Computed values

V6FeIr (space group No. 200), Mn(Fe), 1/4 substitution; r2SCAN+rVV10; DOS near EF (about ±0.4 eV): 0.723 states/eV per atom
YPo (space group No. 225); r2SCAN+rVV10+SOC; DOS near EF (about ±0.4 eV): 0.615 states/eV per atom
Zn2V3O8 (space group No. 12), neutral vanadium-on-Zn antisite defect, periodic cell with 26 atoms; PBEsol (remark: doubtful: the moment doesn't fit the electron count, so bands are partly filled on this k-mesh); DOS near EF (about ±0.4 eV): 0.481 states/eV per atom; spin polarization around the Fermi energy: 45.71 %; net spin magnetisation per cell: 4.898 Bohr magnetons; largest atomic spin magnetic moment: 1.114 Bohr magnetons
Zr7TaC4N4 (space group Pm), Hf substituting for Zr (site 5 of 7), 14.3% Hf; BEEF-vdW; DOS near EF (about ±0.4 eV): 0.317 states/eV per atom
LiCu3 (space group No. 221); r2SCAN; DOS near EF (about ±0.4 eV): 0.285 states/eV per atom
Ti5Te8 (space group No. 12), V(Ti)⁰ (8-fold site), periodic cell with 26 atoms; r2SCAN+SOC; DOS near EF (about ±0.4 eV): 0.670 states/eV per atom
MgYSc4 (space group No. 123), La(Y), 1/4 substitution; HSE06; DOS near EF (about ±0.4 eV): 1.143 states/eV per atom
IrRh8 (space group I4/mmm), neutral Ir-on-Rh antisite (next to 2 Ir and 10 Rh), 27-atom cell; PBEsol; DOS near EF (about ±0.4 eV): 1.254 states/eV per atom
PtNi5Sn2 (space group No. 139), Ge(Sn), 1/8 substitution; PBEsol; DOS near EF (about ±0.4 eV): 0.732 states/eV per atom
GeSi4C4Sn (space group No. 8); r2SCAN+D3(BJ); DOS near EF (about ±0.4 eV): 0.094 states/eV per atom
V14MoIr (space group No. 123); r2SCAN+SOC; DOS near EF (about ±0.4 eV): 1.283 states/eV per atom
Mn2Pd5Cu (space group No. 139), Co(Cu), 1/4 substitution; r2SCAN; DOS near EF (about ±0.4 eV): 0.527 states/eV per atom; spin polarization around the Fermi energy: -16.15 %; net spin magnetisation per cell: 39.31 Bohr magnetons; largest atomic spin magnetic moment: 4.223 Bohr magnetons
Hf2GaBi3 (space group P-4m2), neutral Bi vacancy (5-fold site), 24-atom cell; optPBE-vdW; DOS near EF (about ±0.4 eV): 0.508 states/eV per atom
TaNb2Si6 (space group No. 21); PBEsol; DOS near EF (about ±0.4 eV): 0.313 states/eV per atom; polycrystalline shear modulus in the Voigt-Reuss-Hill approximation: 149.0 GPa; Hill-averaged Young's modulus: 354.7 GPa; frequency of the highest optical mode at Γ in the computed cell: 402.6 cm^-1; Poisson's ratio from the Hill-averaged bulk and shear moduli: 0.191; longitudinal acoustic velocity (polycrystalline average): 7.526 km/s
CaYRh4Ge4 (space group P4/mmm), Sc substituting for Y, 1 in 4; PBEsol; DOS near EF (about ±0.4 eV): 0.429 states/eV per atom
Ti6Ga2P (space group No. 189), Ge(Ga), 1/6 substitution; PBEsol; DOS near EF (about ±0.4 eV): 0.883 states/eV per atom
Ti2Ag (space group No. 139), Zn(Ti), 1/18 substitution; HSE06; DOS near EF (about ±0.4 eV): 0.419 states/eV per atom
V5RuSi2 (space group No. 115), Al(Si), 1/8 substitution; MS1; DOS near EF (about ±0.4 eV): 0.583 states/eV per atom
ordered Sn0.5Ge0.4Si0.1 (space group No. 8), V(Sn)⁰ (site 2 of 5), periodic cell with 30 atoms; r2SCAN; DOS near EF (about ±0.4 eV): 0.214 states/eV per atom
Cu2GeS2Se (space group No. 44); HSE06; DOS near EF (about ±0.4 eV): 0.009 states/eV per atom
Au4GeSb3 (space group Pm-3m); TPSS; DOS near EF (about ±0.4 eV): 0.458 states/eV per atom
Ra2ScWO6 (space group No. 225), Ta(W), 1/4 substitution; HSE06; DOS near EF (about ±0.4 eV): 0.238 states/eV per atom
Ti6Co7Al16 (space group Fm-3m), Ru substituting for Co (site 1 of 2), 1 in 7; PBEsol; DOS near EF (about ±0.4 eV): 0.781 states/eV per atom; spin polarization around the Fermi energy: -3.29 %; net spin magnetisation per cell: 1.185 Bohr magnetons; largest atomic spin magnetic moment: 0.102 Bohr magnetons
SnSb3Te6, sheet; r2SCAN+D3(BJ)-ATM (remark: doubtful); DOS near EF (about ±0.4 eV): 0.340 states/eV per atom